{"formula": "α-alumina", "case": "O vacancy paired with N at the O position, charge 0, spin 1/2, about C1 symmetry, nucleus: Al with 5 O at 1.85 to 1.94 Å, with the most spin", "xc": "HSE06", "remark": "the isotropic part lacks core polarization", "aluminum-27 A-tensor principal value closest to zero [MHz]": 194, "intermediate-magnitude principal value of the ²⁷Al hyperfine tensor [MHz]": 195, "aluminum-27 A-tensor principal value with the largest magnitude [MHz]": 243}